Simulation summary

## reaction RuCp2(g) + 15/2 O3(g) → Ru(s) + 10 CO2(g) + 5/2 H2(g) + 5/2 H2O(g)
optB88-vdW//rev-vdW-DF2 results
remark: this method missed its lab check, putting depositions too far uphill
electronic reaction energy ΔEr: -57.13 eV
ΔG_rxn (200 °C, each gas at 1 bar): -61.31 eV
ΔG_rxn (300 °C, each gas at 1 bar): -62.18 eV
ΔG_rxn (400 °C, each gas at 1 bar): -63.04 eV

## conversion of one W(CH3)6(g) with 12 N2O(g) to W(s), releasing 6 CO2(g), 9 H2(g) and 12 N2(g)
r2SCAN+rVV10//rev-vdW-DF2 results
remark: this method missed its lab check, putting depositions too far uphill
electronic reaction energy ΔEr: -28.32 eV
ΔG_rxn (200 °C, each gas at 1 bar): -38.96 eV
ΔG_rxn (300 °C, each gas at 1 bar): -40.76 eV
ΔG_rxn (400 °C, each gas at 1 bar): -42.60 eV

## the reaction Mo(CH2CHCH2)Cp(CO)2(g) + 7 N2H4(g) → Mo(s) + CH3CHCH2(g) + 5 HCN(g) + 2 CO(g) + 9 NH3(g)
optB88-vdW//rev-vdW-DF2 results
remark: this method missed its lab check, putting depositions too far uphill
electronic reaction energy ΔEr: -1.85 eV
ΔG_rxn (200 °C, each gas at 1 bar): -9.51 eV
ΔG_rxn (300 °C, each gas at 1 bar): -10.92 eV
ΔG_rxn (400 °C, each gas at 1 bar): -12.33 eV

## reaction Cu(hfac)(vtms)(g) + 1/2 H2(g) → Cu(s) + Hhfac(g) + vtms(g), Hhfac: hexafluoroacetylacetone (enol), hfac: hexafluoroacetylacetonate, vtms: vinyltrimethylsilane, SiC5H12
optB88-vdW//rev-vdW-DF2 results
remark: this method missed its lab check, putting depositions too far uphill
electronic reaction energy ΔEr: 0.07 eV
ΔG_rxn (200 °C, each gas at 1 bar): -0.44 eV
ΔG_rxn (300 °C, each gas at 1 bar): -0.55 eV
ΔG_rxn (400 °C, each gas at 1 bar): -0.66 eV